Simulation summary

Compound & System & Theory & Remark & Result \\
\hline
(101) surface of α-cristobalite SiO₂ with a single-silanol density of 4.9 nm⁻² & surface O atom (bonded to H and Si, and to Hf of the adsorbate; level with the adsorbate-free surface's top heavy atom) beside the adsorbed product of the step Hf-O-H* + InMe3 → Hf-O-InMe2* + CH4 (earlier: HfCl4 binds at O-H and loses Cl as HCl, then H2O replaces the grafted group's Cl with OH, releasing HCl (three times)), coverage 0.61 per nm² & HSE06 ΔSCF on r²SCAN+rVV10 geometries & its lab check passed, but had no case like this; the product may have lower forms & binding energy Eb of the oxygen 1s level with respect to the vacuum level of the surface without adsorbates (calibrated to one measured line) 539.49 eV; XPS chemical shift of O 1s from the substrate component 1.54 eV \\
hydroxylated monoclinic HfO2(-111), with 2.3 terminal OH and 2.3 bridging OH per nm² & surface O atom (bonded to H, and to C of the adsorbate; 2.1 Å above the adsorbate-free surface's top heavy atom) beside reacted CO2 (turned into CHO3 (with OH from the slab, on Hf)), coverage 0.76 per nm² & r²SCAN ΔSCF on r²SCAN+rVV10 geometries & its lab check passed, but had no case like this; other products may be lower & binding energy Eb of the oxygen 1s level with respect to the vacuum level of the surface without adsorbates (calibrated to one measured line) 539.41 eV; XPS chemical shift of O 1s from the substrate component 4.20 eV; initial-state part of BE(O 1s) − BE(substrate O 1s) 2.06 eV; O 1s final-state shift vs. the substrate line 2.14 eV \\
Al₂O₃ (amorphous, 7.2 surface F per nm²) & O atom (bonded to C, and to Al of the surface) of intact adsorbed HCOOH, coverage 0.90 per nm² & PBEsol ΔSCF on r²SCAN+rVV10 geometries & its lab check passed, but had no case like this; one small patch, and a learned potential made the glass; the surface is metastable, as it has a lower form & binding energy Eb of the oxygen 1s level with respect to the vacuum level of the surface without adsorbates (calibrated to one measured line) 540.46 eV; XPS chemical shift of O 1s from the substrate component 2.72 eV \\
gaseous tetramethoxygermane (Ge(OMe)4) & O atom (bonded to C and Ge; one of 4 alike), isolated molecule & HSE06 ΔSCF on r²SCAN+rVV10 geometries & - & O 1s binding energy (referenced to the vacuum level, calibrated to one measured line) 537.85 eV; O 1s binding energy shift relative to O bonded to 2 H in gas-phase H₂O -2.05 eV \\
(010)-oriented monoclinic ZrO₂ between two (001)-oriented TiN electrodes with O added at an areal density of 5.5 nm⁻² & O atom (bonded to 2 Ti at 1.99 to 2.14 Å and 2 Zr at 2.17 to 2.23 Å; 1.8 Å into the monoclinic ZrO2(010) from the electrode's outer plane) in a stack & PBEsol ΔSCF on r²SCAN geometries & atoms' shifts narrowly missed their lab check; one small model of the interface; the oxide's binding energies are probably too high & XPS binding energy of O 1s with respect to the Fermi level, calibrated to a single experimental line 530.36 eV \\
clean amorphous InGaZnO₄ surface & surface O atom (bonded to Ga, and to C of the adsorbate; 0.2 Å above the adsorbate-free surface's top heavy atom) beside intact adsorbed CO, coverage 0.86 per nm² & PBEsol ΔSCF on r²SCAN+rVV10 geometries & its lab check passed, but had no case like this; one small patch, and a learned potential made the glass; a bond of the surface opens & binding energy Eb of the oxygen 1s level with respect to the vacuum level of the surface without adsorbates (calibrated to one measured line) 537.36 eV; XPS chemical shift of O 1s from the substrate component 1.27 eV \\
fully NH-covered TiN(111), with NH on the N sites that continue the bulk lattice & O atom (in ClMoO2; bonded to Mo; accepting 2 H bonds from N; one of 2 alike) of the adsorbed product of the step N-H* + MoO2Cl2 → N-MoO2Cl* + HCl, coverage 1.08 per nm² & r²SCAN ΔSCF on r²SCAN+rVV10 geometries & its lab check passed, but had no case like this; an idealized termination; the product may have lower forms & Fermi-referenced O 1s XPS binding energy calibrated to a single measured peak 530.23 eV \\
monoclinic ZrO₂(1̄11) hydroxylated to 4.5 bridged OH groups/nm² & surface O atom (bonded to Zr, and to Si of the adsorbate; accepting an H bond from O; 0.4 Å above the adsorbate-free surface's top heavy atom) beside the adsorbed product of the step O-H* + SiCl4 → O-SiCl3* + HCl, coverage 0.75 per nm² & HSE06 ΔSCF on r²SCAN+rVV10 geometries & its lab check passed, but had no case like this; the product may have lower forms & binding energy Eb of the oxygen 1s level with respect to the vacuum level of the surface without adsorbates (calibrated to one measured line) 535.56 eV; XPS chemical shift of O 1s from the substrate component 0.92 eV \\
Ir(111), with a quarter layer of O in fcc hollows (2×2) & surface O atom (bonded to H and Ir, and to Si of the adsorbate; donating an H bond to Cl; 1.0 Å above the adsorbate-free surface's top heavy atom) beside reacted SiHCl3 (split into Cl2Si (on Ir and O), H (on O) and Cl (on Ir)), coverage 0.98 per nm² & PBEsol ΔSCF on r²SCAN+rVV10 geometries & its lab check passed, but had no case like this; other products may be lower & Fermi-referenced O 1s XPS binding energy calibrated to a single measured peak 531.64 eV \\
bare Ru(0001) & O atom (in C9H10O3Ru; bonded to C, and to Ru of the surface) of reacted tricarbonyl(2,3-dimethylbutadiene)ruthenium (split into C8H10O2Ru (on Ru) and CO (on Ru)), coverage 0.99 per nm² & r²SCAN ΔSCF on r²SCAN+rVV10 geometries & its lab check passed, but had no case like this; other products may be lower & Fermi-referenced O 1s XPS binding energy calibrated to a single measured peak 530.59 eV \\